First-principles data

Formula & Case & Theory & C-H distance in the transition state (breaking bond) [Å] & Magnitude of the transition state's imaginary frequency (rigid slab) [cm-1] & Net Bader charge on the adsorbate in the transition state [e] & Zero-point correction to the forward barrier [eV] \\
\hline
reaction Ru(EtCp)2* → Ru(cyclo[C(CH2CH3)CCHCHCH])(EtCp)* + H* on Ru(10-15) precovered with 11.8 H per nm² & 1.69 nm² cell & rev-vdW-DF2 & 1.59 & 819 & -0.45 & -0.16 \\
surface reaction CHCCHCHCCH$_{2}$C_ads → CCH$_{2}$CCHCHCC_ads + H_ads on single-crystal Ir(100) & - & rev-vdW-DF2 & 1.52 & 857 & -0.85 & -0.14 \\
the reaction (CH3)3CNH2* → CH3C(CH2)(CH3)NH2* + H* on Pt(111) & - & rev-vdW-DF2 & 1.51 & 921 & 0.37 & -0.14 \\